Formula  Symmetry  Theory  Formation enthalpy [eV atom⁻¹]  measured
Sc2Zr2Tl2C3  P-3m1  r²SCAN  -0.73  -
Cs11Sb3O13  P1  r²SCAN  -1.61  -
cubic Laves phase TaCo2  -  r²SCAN  -0.10  -
Zr2O2SeS  #99  r²SCAN+rVV10  -2.74  -
Ag3Mg7Al2Te12  #121  r²SCAN  -0.73  -
Pd6Au3In  #166  r²SCAN  -0.24  -
beta-CuSe  -  r²SCAN  -0.19  formation enthalpy -36.8 kJ/mol (β, 298 K)
SrNi2Al3  #63  r²SCAN  -0.52  -
TiTa6V12WS38  #147  r²SCAN  -1.13  -
HfMnNi4  #216  r²SCAN  -0.41  -
Ti2AuC  P4/nmm  r²SCAN  -0.70  -
Hf5Hg3N3  #156  r²SCAN  -1.06  -